Relaxed structures from a DFT study of these cases:
- solid Hf(C8H14NO2)2(NEt2)2 (C8H14NO2 has SMILES COCCN=C(C)C=C(C)[O-]); molecular crystal, hypothetical packing copied from the Zr analogue
- gaseous Hf(C8H14NO2)2(NEt2)2 (C8H14NO2 has SMILES COCCN=C(C)C=C(C)[O-]); hypothetical packing copied from the Zr analogue

They can include metastable forms, forms that only their symmetry keeps from distorting, and reference structures, such as a clean host or a free molecule. Many lattices were held, and may come from another functional.

The crystal (HfC24H48N4O4), relaxed in rev-vdW-DF2 with the lattice free:
{"group": "P2_1/c", "cell": {"a": 8.929, "b": 11.276, "c": 28.836, "beta": 107.19}, "sites": [["C", "4e", 0.0035, 0.1499, 0.0504], ["C", "4e", 0.0247, 0.0481, 0.0815], ["C", "4e", 0.0307, 0.196, 0.6734], ["C", "4e", 0.0409, 0.0482, 0.3352], ["C", "4e", 0.058, 0.1543, 0.5273], ["C", "4e", 0.0904, 0.0037, 0.648], ["C", "4e", 0.1182, 0.2262, 0.7259], ["C", "4e", 0.134, 0.6416, 0.4952], ["C", "4e", 0.1364, 0.0343, 0.1259], ["C", "4e", 0.1414, 0.575, 0.656], ["C", "4e", 0.167, 0.1465, 0.4957], ["C", "4e", 0.1754, 0.5806, 0.1281], ["C", "4e", 0.2246, 0.1343, 0.8026], ["C", "4e", 0.2496, 0.2471, 0.4363], ["C", "4e", 0.2707, 0.6786, 0.2678], ["C", "4e", 0.2998, 0.5566, 0.1106], ["C", "4e", 0.352, 0.5225, 0.7872], ["C", "4e", 0.3688, 0.6481, 0.9416], ["C", "4e", 0.377, 0.7386, 0.9026], ["C", "4e", 0.3856, 0.6538, 0.0933], ["C", "4e", 0.4332, 0.1097, 0.058], ["C", "4e", 0.4464, 0.6939, 0.274], ["C", "4e", 0.4892, 0.5907, 0.778], ["C", "4e", 0.4972, 0.0065, 0.9172], ["H", "4e", 0.0076, 0.2207, 0.1525], ["H", "4e", 0.0284, 0.0238, 0.2974], ["H", "4e", 0.0413, 0.1452, 0.3382], ["H", "4e", 0.0542, 0.6408, 0.6369], ["H", "4e", 0.0561, 0.0256, 0.9314], ["H", "4e", 0.0608, 0.1977, 0.2382], ["H", "4e", 0.0647, 0.6548, 0.996], ["H", "4e", 0.074, 0.0724, 0.5492], ["H", "4e", 0.0843, 0.6581, 0.8281], ["H", "4e", 0.0985, 0.6628, 0.5277], ["H", "4e", 0.1187, 0.5514, 0.6905], ["H", "4e", 0.1384, 0.6728, 0.1273], ["H", "4e", 0.1482, 0.0609, 0.4757], ["H", "4e", 0.1559, 0.015, 0.3575], ["H", "4e", 0.1837, 0.5519, 0.4992], ["H", "4e", 0.1999, 0.2134, 0.8219], ["H", "4e", 0.2, 0.7487, 0.7467], ["H", "4e", 0.2127, 0.0539, 0.8227], ["H", "4e", 0.2175, 0.1801, 0.9098], ["H", "4e", 0.2274, 0.7041, 0.4936], ["H", "4e", 0.2289, 0.5947, 0.2487], ["H", "4e", 0.2408, 0.2493, 0.2288], ["H", "4e", 0.2421, 0.5735, 0.7756], ["H", "4e", 0.2467, 0.6184, 0.9361], ["H", "4e", 0.2494, 0.6751, 0.3036], ["H", "4e", 0.2534, 0.1628, 0.417], ["H", "4e", 0.2594, 0.6152, 0.6657], ["H", "4e", 0.2898, 0.6899, 0.4011], ["H", "4e", 0.2904, 0.1506, 0.5187], ["H", "4e", 0.3049, 0.1, 0.0429], ["H", "4e", 0.3304, 0.7409, 0.0932], ["H", "4e", 0.3331, 0.0627, 0.2675], ["H", "4e", 0.3393, 0.694, 0.8669], ["H", "4e", 0.3467, 0.1405, 0.8008], ["H", "4e", 0.3677, 0.2354, 0.9614], ["H", "4e", 0.3684, 0.0005, 0.903], ["H", "4e", 0.3776, 0.5041, 0.8263], ["H", "4e", 0.3916, 0.6334, 0.0565], ["H", "4e", 0.4054, 0.0335, 0.7107], ["H", "4e", 0.4117, 0.6865, 0.9783], ["H", "4e", 0.4417, 0.5701, 0.9402], ["H", "4e", 0.4565, 0.5255, 0.6135], ["H", "4e", 0.4623, 0.6989, 0.2371], ["H", "4e", 0.4655, 0.6044, 0.7383], ["H", "4e", 0.4743, 0.5815, 0.5571], ["H", "4e", 0.4777, 0.1246, 0.0262], ["H", "4e", 0.4923, 0.1581, 0.3828], ["H", "4e", 0.4928, 0.1125, 0.2091], ["Hf", "4e", 0.3185, 0.2221, 0.6282], ["N", "4e", 0.0948, 0.2443, 0.0608], ["N", "4e", 0.1234, 0.118, 0.6515], ["N", "4e", 0.4673, 0.211, 0.0908], ["N", "4e", 0.4767, 0.2049, 0.6971], ["O", "4e", 0.1162, 0.1244, 0.7554], ["O", "4e", 0.1355, 0.2427, 0.4617], ["O", "4e", 0.2424, 0.115, 0.1448], ["O", "4e", 0.353, 0.0508, 0.6082]]}

A free molecule (24 C, 48 H, 1 Hf, 4 N and 4 O atoms), relaxed in rev-vdW-DF2:
81
pbc="F F F"
H -0.452 2.528 -3.793
H -2.725 0.3 3.769
H -2.481 -3.383 -2.873
H -3.494 -2.805 -4.242
H -4.273 -3.353 -2.717
H 2.961 2.728 3.069
H 2.247 3.815 4.311
H 2.859 4.498 2.765
H 2.522 3.15 -2.153
H 1.832 3.063 -3.806
H 2.844 1.731 -3.16
H -3.097 -2.767 2.209
H -3.094 -2.022 3.841
H -1.677 -2.946 3.25
H -3.39 0.788 -3.499
H -2.563 2.249 -4.115
H -3.519 2.329 -2.621
H -2.65 2.441 3.986
H -2.737 3.325 2.449
H -1.231 3.355 3.394
H 0.823 -2.301 3.047
H 1.672 -1.652 4.482
H 2.601 -2.324 3.12
H 3.605 1.33 0.064
H 5.019 0.262 0.295
H 4.188 0.948 1.709
H 1.88 -4.209 -1.934
H 1.641 -4.962 -0.342
H 2.562 -3.437 -0.476
H 2.225 -0.674 -2.907
H 2.457 -2.425 -3.086
H 1.688 -1.493 -4.4
H -2.311 -2.003 -0.963
H -4.088 -1.777 -0.778
H 1.401 4.125 0.763
H 1.729 2.381 1.07
H 0.831 0.208 3.04
H 2.593 0.222 3.123
H 2.977 -1.047 -0.314
H 3.588 -1.504 1.281
H -0.442 -3.803 -1.082
H 0.207 -3.134 0.425
H -0.276 -0.996 -3.024
H -0.053 -2.748 -3.083
H -3.8 0.664 -1.285
H -2.998 0.127 0.2
H -1.049 3.68 1.166
H -0.371 2.867 -0.251
O -3.334 -1.48 -2.702
O 1.037 3.466 2.71
O 1.105 1.09 -1.248
O -1.149 -1.217 1.286
C -0.377 1.917 -2.893
C -2.093 0.241 2.883
C 0.873 1.796 -2.327
C -1.877 -1.013 2.352
C -1.6 1.337 -2.41
C -1.594 1.483 2.366
N 1.768 -0.409 1.267
N 0.376 -1.857 -1.217
N -1.654 0.568 -1.341
N -0.788 1.552 1.323
C -3.398 -2.828 -3.148
C 2.348 3.634 3.233
C 2.077 2.481 -2.908
C -2.48 -2.248 2.96
C -2.838 1.693 -3.21
C -2.077 2.721 3.094
C 1.707 -1.738 3.384
C 4.03 0.537 0.699
C 1.699 -3.996 -0.869
C 1.772 -1.594 -3.305
C -3.177 -1.393 -1.286
C 1.047 3.22 1.304
C 1.729 -0.352 2.725
C 3.097 -0.68 0.72
C 0.4 -3.205 -0.659
C 0.386 -1.811 -2.678
C -2.961 0.063 -0.9
C -0.365 2.877 0.851
Hf 0.125 -0.204 0.02

A free molecule (24 C, 48 H, 1 Hf, 4 N and 4 O atoms), relaxed in rev-vdW-DF2:
81
pbc="F F F"
H -0.25 2.522 -3.826
H -2.543 0.488 3.789
H -2.756 -3.122 -2.975
H -3.824 -2.43 -4.244
H -4.525 -2.983 -2.684
H 3.28 4.325 2.668
H 3.283 2.554 2.982
H 2.657 3.688 4.229
H 2.805 2.923 -2.28
H 2.071 2.852 -3.915
H 2.989 1.459 -3.258
H -3.152 -2.549 2.275
H -3.046 -1.8 3.902
H -1.718 -2.828 3.274
H -2.389 2.47 -4.053
H -3.282 2.605 -2.525
H -3.321 1.076 -3.432
H -2.334 2.62 3.991
H -2.383 3.501 2.45
H -0.866 3.437 3.377
H 0.779 -2.284 3.083
H 1.699 -1.663 4.487
H 2.551 -2.445 3.133
H 3.747 1.033 -0.096
H 5.102 -0.102 0.169
H 4.339 0.707 1.558
H 2.257 -0.988 -3.043
H 1.586 -1.877 -4.443
H 2.286 -2.767 -3.069
H -1.311 -3.658 0.128
H -1.01 -4.295 -1.514
H -0.278 -5.097 -0.105
H -2.397 -1.832 -1.013
H -4.139 -1.475 -0.726
H 1.771 4.026 0.695
H 1.993 2.267 1.008
H 0.987 0.217 3.005
H 2.746 0.091 3.058
H 2.975 -1.322 -0.33
H 3.589 -1.721 1.281
H -0.253 -1.007 -2.996
H -0.258 -2.772 -3.025
H 1.092 -3.061 0.384
H 1.463 -3.724 -1.214
H -3.666 0.957 -1.199
H -2.867 0.311 0.242
H -0.695 3.743 1.141
H -0.092 2.879 -0.281
O -3.465 -1.176 -2.68
O 1.399 3.403 2.653
O 1.249 1.002 -1.296
O -1.108 -1.154 1.297
C -0.201 1.915 -2.922
C -1.93 0.382 2.894
C 1.05 1.7 -2.383
C -1.803 -0.889 2.373
C -1.453 1.445 -2.4
C -1.362 1.588 2.362
N 1.839 -0.521 1.235
N 0.397 -1.889 -1.206
N -1.54 0.67 -1.335
N -0.569 1.603 1.307
C -3.651 -2.5 -3.163
C 2.727 3.496 3.15
C 2.29 2.274 -3.008
C -2.476 -2.074 3.005
C -2.681 1.923 -3.149
C -1.755 2.858 3.091
C 1.71 -1.783 3.391
C 4.14 0.253 0.574
C 1.691 -1.883 -3.346
C -0.554 -4.116 -0.526
C -3.227 -1.147 -1.272
C 1.37 3.149 1.248
C 1.831 -0.422 2.692
C 3.138 -0.904 0.679
C 0.317 -1.892 -2.664
C 0.675 -3.205 -0.629
C -2.872 0.274 -0.859
C -0.069 2.895 0.82
Hf 0.203 -0.218 0.003
